CF$_{3}$C(O)CO* → CF$_{3}$CO* + CO* on Ir(100)
functional: r2SCAN+rVV10//rev-vdW-DF2
remark: not checked against measurements
ΔE$_{rxn}$ (species adsorbed separately): -1.72 eV

amorphous Ga-Zn-O with Ga:Zn = 1:5, Zn atom (bonded to 3 O; to 4 O without the defect; 3.59 Å from the defect) at interstitial H (charge -1; as H on metal; nearest metals Zn at 1.6 Å, Zn at 1.7 Å, Zn at 3.1 Å, Zn at 3.5 Å and Ga at 3.5 Å)
functional: r2SCAN
remark: not checked against measurements; a learned potential made the glass; usually not the lowest form at this charge; includes a lasting rearrangement of the glass; without the cell's charged background, about 0.2 eV higher per unit of positive charge; with the core hole its sign may differ
initial-state contribution to the Zn 1s binding energy shift from the average over Zn atoms in the defect-free film: 0.56 eV
Zn 1s BE shift (initial state only, same atom, defective minus pristine): 0.62 eV

amorphous indium gallium zinc oxide with an atomic ratio of In:Ga:Zn = 2:3:1, Ga atom (with a share of the trapped electrons; neighbours O at 1.86, 1.92, 2.01 and 2.35 Å; nearest metal In at 2.76 Å; 3.54 Å from the defect) at an O vacancy holding one H (charge -1; as H on metal; the missing O was bonded to 2 In, 1 Ga and 1 Zn; nearest metals In at 2.1 Å, Zn at 2.1 Å, Ga at 2.3 Å, In at 2.9 Å and Ga at 3.4 Å)
functional: LAK ΔSCF on r2SCAN geometries
remark: not checked against measurements; a learned potential made the glass; it may ionize in a larger cell; metals trap two of the electrons, and in HSE06 such forms are almost never as stable as charge +1; without the cell's charged background, about 0.2 eV higher per unit of positive charge
ΔE$_{B}$(Ga 2p) with respect to the pristine-film Ga average: -0.50 eV

W(100) without adsorbates, one impact of a neutral 15 eV He atom, perpendicular impact on a slab at 0 K, lateral offsets of 1.86 and 1.91 Å from two uppermost W atoms, depth positive below the highest host atom and negative above
functional: r2SCAN molecular dynamics
remark: one trajectory, not a mean
E$_{kin}$,proj(t = 0.5 fs): 14.94 eV
E$_{kin}$,proj(t = 2.9 fs): 14.78 eV
E$_{kin}$,proj(t = 5.4 fs): 14.40 eV
E$_{kin}$,proj(t = 7.8 fs): 13.62 eV
E$_{kin}$,proj(t = 10.4 fs): 12.08 eV
E$_{kin}$,proj(t = 13.2 fs): 9.63 eV

aqueous conversion of [Ce(O2)(H2O)7]²⁺ (distorted tricapped trigonal prismatic, singlet, ligand bound by 2 O) to [Ce(O2)(H2O)6]²⁺ (dodecahedral, singlet, ligand bound by 2 O), balanced by liquid water; ligand, in any protonation state: peroxide
functional: r2SCAN-D4/SMD//B3LYP-D4 with no outer waters
remark: not checked against measurements
standard-state Gibbs free energy change (25 °C): -1.6 kJ/mol

reaction NiCp2* → Ni(Cp)* + (Cp)* on Ni/Si-terminated NiSi(111) precovered with 3.9 I per nm², cell cross-section 1.54 nm^2
functional: harmonic transition-state theory on RPBE//rev-vdW-DF2
remark: the layer rearranges into a higher form than its reference, and a lower one may exist; any barrier to entering the layer is left out; DFT didn't follow the whole path; may be too fast, as any rise to the separated fragments isn't counted
log10 of the reactive sticking probability at 300 °C, assuming no blocking by the layer: -25.3

CH$_{2}$OH(a) → CHOH(a) + H(a) on the Al-terminated (10$\bar{1}$1) face of Ni$_{2}$Al$_{3}$
functional: harmonic transition-state theory on rev-vdW-DF2
remark: this method missed its lab check on barriers
200 °C forward rate constant, log10(k/s⁻¹): -2.3
300 °C forward rate constant, log10(k/s⁻¹): 0.5
400 °C forward rate constant, log10(k/s⁻¹): 2.5
300 °C reverse rate constant per site at unit coverages, log10(k/s⁻¹): 3.2

HF(a) + O(a) → OH(a) + F(a) on Pt(111)
functional: rev-vdW-DF2
remark: not checked against measurements
ΔE$_{rxn}$ (species adsorbed separately): 0.52 eV